DFT results

Task: estimate the PBEsol result for ZrMg2S3O (Cm, monoclinic) (remark: doubtful: the cell and its end members may not have kept one structure).
Answer: mixing enthalpy with respect to C2/m Mg2ZrO4 and C2/m Mg2ZrS4 73.37 meV atom⁻¹